## AlGaNP [Cm, no. 8], -3% biaxial strain in the (010) plane, other dimensions held
DFT-PBEsol results
mean nearest-neighbor separation: 2.019 Å
minimum first-shell distance around Ga: 1.956 Å
longest center-to-vertex distance in the Ga coordination polyhedron: 2.228 Å

## AlIn₃O₆ [R3, no. 146], +3% shear strain between [11-20] and [0001]
DFT-PBE results
mean nearest-neighbor separation: 2.012 Å
minimum first-shell distance around In: 2.116 Å
longest center-to-vertex distance in the In coordination polyhedron: 2.341 Å

## TaYO₄ [Cmmm, no. 65], on the lattice of ScTaO4
DFT-PBE results
mean nearest-neighbor separation: 1.982 Å
mean distance d_avg of the 6 nearest atoms from the Y site: 2.160 Å

## LuSc2N3 [Immm], +2.4% uniaxial strain along [001], other dimensions held
DFT-PBE results
mean nearest-neighbor separation: 2.289 Å
minimum first-shell distance around N: 2.279 Å
longest center-to-vertex distance in the N coordination polyhedron: 2.368 Å

## MoS2 [R3m], on the lattice of MoSe2
rev-vdW-DF2 results
mean nearest-neighbor separation: 2.446 Å
mean distance d_avg of the 3 nearest atoms from the S site: 2.446 Å

## Al₂PbCGe [P3m1, no. 156]
DFT-PBE results
remark: doubtful
mean nearest-neighbor separation: 2.362 Å
length of lattice vector c: 9.544 Å
mean distance d_avg of the 15 nearest atoms from the Pb site: 3.491 Å

## SnGe₃Te₄ [C2/m, no. 12], +1.6% uniaxial strain along [001], other dimensions held
DFT-PBEsol results
mean nearest-neighbor separation: 2.963 Å
minimum first-shell distance around Ge: 2.936 Å
longest center-to-vertex distance in the Ge coordination polyhedron: 3.055 Å

## Ge₇SeTe₆ [R3, no. 146], -3.6% biaxial strain in the (0001) plane, other dimensions held
DFT (r2SCAN) results
mean nearest-neighbor separation: 2.699 Å
minimum first-shell distance around Se: 2.580 Å
longest center-to-vertex distance in the Se coordination polyhedron: 2.580 Å